Computed values

NaZrReH6 (space group F-43m) was studied in r²SCAN, where its density ρ equals 6.55 g/cc, its decomposition energy ΔEd (compound minus competing phases) equals 26 meV per atom and its crystal binding energy relative to isolated atoms equals 3.50 eV per atom. Within r²SCAN, Yb4MgRh6Sb6 (space group Im-3m) is found to have a density ρ of 9.86 g/cc, a decomposition energy ΔEd (compound minus competing phases) of 26 meV per atom, a crystal binding energy relative to isolated atoms of 4.26 eV per atom and a total DOS at the Fermi energy of 1.11 per eV per atom. Within r²SCAN+rVV10, Cs2PdP2 (space group Cmcm) is found to have a density ρ of 4.63 g/cc, a decomposition energy ΔEd (compound minus competing phases) of -95 meV per atom and a crystal binding energy relative to isolated atoms of 3.29 eV per atom. cristobalite-type BAsO4 (space group I-4) was studied in GGA-PBEsol, where its density ρ equals 3.59 g/cc. Experiment gives it a density of 3.642 g/cm³ (tetragonal, calculated from X-ray cell).